Simulation summary

(001) surface of anatase TiO2, initially clean, following adsorption of 3.1 HF nm⁻², cell area 1.28 nm² / r²SCAN+rVV10 (remark: a rebuilt layer, which a real surface needn't reach; from a provisional projection; the starting surface has a lower form) / ⟨ICOHP⟩ of intact O–Ti back bonds, before modification, surface O sites taking up 1 added H -7.91 eV / final-state average ICOHP of the unbroken back bonds to Ti of surface O atoms having 1 added H neighbors -6.95 eV